We ran r2SCAN with semicore states on the amorphous phase of In-Ga-Zn-O with 2:2:1 cation stoichiometry (defect-free) (remark: such values missed their lab check, which had only other elements; a learned potential made the glass) and found that its average magnitude of the ¹¹⁵In quadrupole coupling constant C_Q (mean of 8 melt-quenched structures) is 227 MHz, its ¹¹⁵In NMR quadrupolar coupling C_Q (mean absolute value, minimum over 8 melt-quench models) is 208 MHz, its maximum over 8 quenched structures of the average absolute quadrupolar coupling C_Q for ¹¹⁵In is 248 MHz and its scatter (1σ) of the mean size of the quadrupole coupling C_Q of ¹¹⁵In (over 8 quenched samples) is 13 MHz.
When the 36 In atoms in amorphous phase of In-Ga-Zn-O with 3:1:2 cation stoichiometry (defect-free, melt-quenched sample 4) is calculated with LAK on r2SCAN geometries (remark: such values missed their lab check, which had only other elements; a learned potential made the glass), the mean absolute ¹¹⁵In quadrupolar coupling constant C_Q over all sites is 218 MHz, the mean indium-115 quadrupolar coupling magnitude C_Q for the 16 atoms with 5 oxygen nearest neighbours is 241 MHz and the mean indium-115 quadrupolar coupling magnitude C_Q for the 19 atoms with 6 oxygen nearest neighbours is 192 MHz.
When the 24 In atoms in InGaZnO4 in a low-density amorphous state at 5.53 g/cm³ (defect-free, melt-quenched sample 8) is calculated with DFT-r2SCAN (remark: such values missed their lab check, which had only other elements; a learned potential made the glass), the mean absolute ¹¹⁵In quadrupolar coupling constant C_Q over all sites is 208 MHz, the mean indium-115 quadrupolar coupling magnitude C_Q for the 13 atoms with 5 oxygen nearest neighbours is 230 MHz and the mean indium-115 quadrupolar coupling magnitude C_Q for the 10 atoms with 6 oxygen nearest neighbours is 188 MHz.
When the 32 In atoms in amorphous phase of In-Ga-Zn-O with 4:2:3 cation stoichiometry (defect-free, melt-quenched sample 1) is calculated with DFT-r2SCAN (remark: such values missed their lab check, which had only other elements; a learned potential made the glass), the mean absolute ¹¹⁵In quadrupolar coupling constant C_Q over all sites is 194 MHz, the mean indium-115 quadrupolar coupling magnitude C_Q for the 14 atoms with 5 oxygen nearest neighbours is 197 MHz and the mean indium-115 quadrupolar coupling magnitude C_Q for the 17 atoms with 6 oxygen nearest neighbours is 182 MHz.
When the amorphous phase of In-Ga-Zn-O with 1:1:4 cation stoichiometry (defect-free) is calculated with DFT-r2SCAN (remark: such values missed their lab check, which had only other elements; a learned potential made the glass), the average magnitude of the ¹¹⁵In quadrupole coupling constant C_Q (mean of 4 melt-quenched structures) is 200 MHz, the ¹¹⁵In NMR quadrupolar coupling C_Q (mean absolute value, minimum over 4 melt-quench models) is 188 MHz, the maximum over 4 quenched structures of the average absolute quadrupolar coupling C_Q for ¹¹⁵In is 214 MHz and the scatter (1σ) of the mean size of the quadrupole coupling C_Q of ¹¹⁵In (over 4 quenched samples) is 11 MHz.
When the 30 In atoms in amorphous phase of In-Ga-Zn-O with 5:1:6 cation stoichiometry (defect-free, melt-quenched sample 1) is calculated with r2SCAN with semicore states (remark: such values missed their lab check, which had only other elements; a learned potential made the glass), the mean absolute ¹¹⁵In quadrupolar coupling constant C_Q over all sites is 224 MHz, the mean indium-115 quadrupolar coupling magnitude C_Q for the 13 atoms with 5 oxygen nearest neighbours is 253 MHz and the mean indium-115 quadrupolar coupling magnitude C_Q for the 15 atoms with 6 oxygen nearest neighbours is 189 MHz.
When the 36 In atoms in amorphous In-Zn-O with In:Zn = 1:1 (defect-free, melt-quenched sample 2) is calculated with DFT-r2SCAN (remark: such values missed their lab check, which had only other elements; a learned potential made the glass), the mean absolute ¹¹⁵In quadrupolar coupling constant C_Q over all sites is 205 MHz, the mean indium-115 quadrupolar coupling magnitude C_Q for the 17 atoms with 5 oxygen nearest neighbours is 217 MHz and the mean indium-115 quadrupolar coupling magnitude C_Q for the 17 atoms with 6 oxygen nearest neighbours is 186 MHz.
We ran HSE06 on r2SCAN geometries on the 12 In atoms in amorphous In-Ga oxide (In:Ga = 1:5) (defect-free, quenched sample 1) (remark: such values missed their lab check, which had only other elements; a learned potential made the glass) and found that its mean absolute ¹¹⁵In quadrupolar coupling constant C_Q over all sites is 254 MHz, its mean indium-115 quadrupolar coupling magnitude C_Q for the 6 atoms with 5 oxygen nearest neighbours is 275 MHz and its mean indium-115 quadrupolar coupling magnitude C_Q for the 6 atoms with 6 oxygen nearest neighbours is 233 MHz.
We ran r2SCAN with semicore states on the 12 In atoms in amorphous phase of In-Ga-Zn-O with 1:3:2 cation stoichiometry (defect-free, melt-quenched sample 5) (remark: such values missed their lab check, which had only other elements; a learned potential made the glass) and found that its mean absolute ¹¹⁵In quadrupolar coupling constant C_Q over all sites is 210 MHz, its mean indium-115 quadrupolar coupling magnitude C_Q for the 7 atoms with 5 oxygen nearest neighbours is 230 MHz and its mean indium-115 quadrupolar coupling magnitude C_Q for the 5 atoms with 6 oxygen nearest neighbours is 181 MHz.
We ran r2SCAN with semicore states on amorphous In-Zn-O with In:Zn = 1:3 (defect-free) (remark: such values missed their lab check, which had only other elements; a learned potential made the glass) and found that its average magnitude of the ¹¹⁵In quadrupole coupling constant C_Q (mean of 4 melt-quenched structures) is 206 MHz, its ¹¹⁵In NMR quadrupolar coupling C_Q (mean absolute value, minimum over 4 melt-quench models) is 193 MHz, its maximum over 4 quenched structures of the average absolute quadrupolar coupling C_Q for ¹¹⁵In is 220 MHz and its scatter (1σ) of the mean size of the quadrupole coupling C_Q of ¹¹⁵In (over 4 quenched samples) is 11 MHz.
We ran LAK on r2SCAN geometries on the 18 In atoms in amorphous phase of In-Ga-Zn-O with 1:2:1 cation stoichiometry (defect-free, melt-quenched sample 2) (remark: such values missed their lab check, which had only other elements; a learned potential made the glass) and found that its mean absolute ¹¹⁵In quadrupolar coupling constant C_Q over all sites is 214 MHz, its mean indium-115 quadrupolar coupling magnitude C_Q for the 10 atoms with 5 oxygen nearest neighbours is 223 MHz and its mean indium-115 quadrupolar coupling magnitude C_Q for the 6 atoms with 6 oxygen nearest neighbours is 184 MHz.
We ran LAK on r2SCAN geometries on the 18 In atoms in amorphous phase of In-Ga-Zn-O with 1:1:2 cation stoichiometry (defect-free, melt-quenched sample 1) (remark: such values missed their lab check, which had only other elements; a learned potential made the glass) and found that its mean absolute ¹¹⁵In quadrupolar coupling constant C_Q over all sites is 199 MHz, its mean indium-115 quadrupolar coupling magnitude C_Q for the 5 atoms with 5 oxygen nearest neighbours is 203 MHz and its mean indium-115 quadrupolar coupling magnitude C_Q for the 11 atoms with 6 oxygen nearest neighbours is 179 MHz.
We ran r2SCAN with semicore states on the 7 In atoms in amorphous phase of In-Ga-Zn-O with 1:3:6 cation stoichiometry (defect-free, melt-quenched sample 1) (remark: such values missed their lab check, which had only other elements; a learned potential made the glass) and found that its mean absolute ¹¹⁵In quadrupolar coupling constant C_Q over all sites is 204 MHz, its mean indium-115 quadrupolar coupling magnitude C_Q for the 3 atoms with 5 oxygen nearest neighbours is 255 MHz and its mean indium-115 quadrupolar coupling magnitude C_Q for the 3 atoms with 6 oxygen nearest neighbours is 136 MHz.
When the 60 In atoms in amorphous In-Zn oxide (In:Zn = 5:1) (defect-free, quenched sample 1) is calculated with r2SCAN with semicore states (remark: such values missed their lab check, which had only other elements; a learned potential made the glass), the mean absolute ¹¹⁵In quadrupolar coupling constant C_Q over all sites is 226 MHz, the mean indium-115 quadrupolar coupling magnitude C_Q for the 3 atoms with 4 oxygen nearest neighbours is 233 MHz, the mean indium-115 quadrupolar coupling magnitude C_Q for the 19 atoms with 5 oxygen nearest neighbours is 247 MHz and the mean indium-115 quadrupolar coupling magnitude C_Q for the 38 atoms with 6 oxygen nearest neighbours is 216 MHz.
When the 36 In atoms in amorphous In-Ga-O with In:Ga = 1:1 (defect-free, melt-quenched sample 1) is calculated with DFT-r2SCAN (remark: such values missed their lab check, which had only other elements; a learned potential made the glass), the mean absolute ¹¹⁵In quadrupolar coupling constant C_Q over all sites is 214 MHz, the mean indium-115 quadrupolar coupling magnitude C_Q for the 13 atoms with 5 oxygen nearest neighbours is 234 MHz and the mean indium-115 quadrupolar coupling magnitude C_Q for the 20 atoms with 6 oxygen nearest neighbours is 199 MHz.
When the 36 In atoms in amorphous phase of In-Ga-Zn-O with 2:1:1 cation stoichiometry (defect-free, melt-quenched sample 6) is calculated with DFT-r2SCAN (remark: such values missed their lab check, which had only other elements; a learned potential made the glass), the mean absolute ¹¹⁵In quadrupolar coupling constant C_Q over all sites is 207 MHz, the mean indium-115 quadrupolar coupling magnitude C_Q for the 14 atoms with 5 oxygen nearest neighbours is 215 MHz and the mean indium-115 quadrupolar coupling magnitude C_Q for the 21 atoms with 6 oxygen nearest neighbours is 205 MHz.
When the 60 In atoms in amorphous phase of In-Ga-Zn-O with 10:1:1 cation stoichiometry (defect-free, melt-quenched sample 1) is calculated with DFT-r2SCAN (remark: such values missed their lab check, which had only other elements; a learned potential made the glass), the mean absolute ¹¹⁵In quadrupolar coupling constant C_Q over all sites is 191 MHz, the mean indium-115 quadrupolar coupling magnitude C_Q for the 30 atoms with 5 oxygen nearest neighbours is 199 MHz and the mean indium-115 quadrupolar coupling magnitude C_Q for the 29 atoms with 6 oxygen nearest neighbours is 176 MHz.